formula  symmetry  case  theory  result
Pd4Au  Immm, no. 71  V_Pd^{×} (next to 1 Au and 11 Pd), simulation box of 35 atoms  DFT-HSE06  density of states within about 0.4 eV of the Fermi level 1.010 states/eV per atom
Nb6Mn5Ru  Immm, no. 71  -  HISS  calculated band gap 0.0 eV
ordered In0.5Al0.5As  Amm2, no. 38  Pb_In (8-fold site), 1 out of 12  r²SCAN+SOC  density of states within about 0.4 eV of the Fermi level 0.286 states/eV per atom
CaHgO2(11-20) slab  P63/mmc, no. 194  7.1 Å thick film  DFT-HSE06  surface energy 0.6 J/m²